Q: What does r²SCAN+rVV10 give for TiSnS2 (P3m1, #156) (remark: elastically unstable)?
A: The D_calc is 4.65 g/cm³.

Q: What does r2SCAN meta-GGA give for Ba4SrNb3O12 (Im-3m, #229)?
A: The D_calc is 6.13 g/cm³.

Q: What does r2SCAN meta-GGA give for YMg3Ag (P21/m, #11)?
A: The D_calc is 3.83 g/cm³.

Q: What does r²SCAN+rVV10 give for CaSn2S5 (Pmmn) (remark: elastically unstable)?
A: The D_calc is 3.39 g/cm³.

Task: estimate the r2SCAN meta-GGA result for YWGe3 (P63/mmc, #194).
Answer: D_calc 8.62 g/cm³

Task: estimate the r2SCAN meta-GGA result for EuGa4 (I4/mmm, #139).
Answer: D_calc 7.09 g/cm³

Task: estimate the r2SCAN meta-GGA result for Y6Si5 (Ibam, #72).
Answer: D_calc 4.27 g/cm³

Q: What does r2SCAN meta-GGA give for BiCuTeO6 (Pc) (remark: elastically unstable)?
A: The D_calc is 7.35 g/cm³.

Q: What does r2SCAN meta-GGA give for RhIrIn2 (Fm-3m, #225) (remark: elastically unstable)?
A: The D_calc is 13.1 g/cm³.

Q: What does r2SCAN meta-GGA give for δ-ZrH2 (Fm-3m, #225) (remark: elastically unstable)?
A: The D_calc is 5.61 g/cm³.
Experimentally, ZrH2 (I4/mmm) has a density of 5.61 g/cm³ (298 K).

Task: estimate the r²SCAN+U result for Cs2KNiF6 (I4/mmm, #139) (remark: elastically unstable).
Answer: D_calc 4.47 g/cm³

Q: What does r2SCAN meta-GGA give for Ba2RuIr3O12 (Cm)?
A: The D_calc is 7.49 g/cm³.